DFT results

Crystal & Symmetry & Case & Theory & Result \\
\hline
ordered Hg0.5Zn0.5Te & P3m1 & +1.5% biaxial (0001) strain at constant perpendicular cell length & DFT-PBE & average nearest-neighbor distance ⟨d_NN⟩ 2.759 Å; d_min(Te–first shell) 2.699 Å; maximum first-shell Te–neighbour separation r_max 2.877 Å \\
LaTiO3 & P3m1 & on the lattice of LaScO3 & DFT-PBEsol & average nearest-neighbor distance ⟨d_NN⟩ 2.159 Å; average Ti-site bond length (4 nearest neighbors) 2.078 Å \\
Nb2Ti2CN3 & I4/mmm & [110]–[001] shear strain: +2.4% & DFT (LDA) & average nearest-neighbor distance ⟨d_NN⟩ 2.132 Å; d_min(Nb–first shell) 2.144 Å; maximum first-shell Nb–neighbour separation r_max 2.152 Å \\
Ni4GeSi & Pmmn & +1.6% uniaxial strain along [010], other dimensions held & DFT-PBE & average nearest-neighbor distance ⟨d_NN⟩ 2.370 Å; d_min(Ni–first shell) 2.265 Å; maximum first-shell Ni–neighbour separation r_max 2.737 Å \\